r2SCAN+rVV10 predicts that a CuInP2S6-type monolayer of CuYP2Se6 (uniform polarization reversal at fixed lattice, starting with the dipole pointing up, s is the path length over all atoms) (remark: not checked against measurements) has a vertical position of the mobile cation relative to the layer centre (positive up) at s = 0.23 Å of 0.98 Å, a vertical position of the mobile cation relative to the layer centre (positive up) at s = 0.48 Å of 0.79 Å, a vertical position of the mobile cation relative to the layer centre (positive up) at s = 0.69 Å of 0.66 Å, a vertical position of the mobile cation relative to the layer centre (positive up) at s = 1.04 Å of 0.43 Å, a vertical position of the mobile cation relative to the layer centre (positive up) at s = 1.5 Å of 0.17 Å and a vertical position of the mobile cation relative to the layer centre (positive up) at s = 1.8 Å of 0.00 Å.